Computed values

When SrPbF6 [R-3m] is calculated with DFT (PBEsol), the electron effective mass is 0.59 m_0.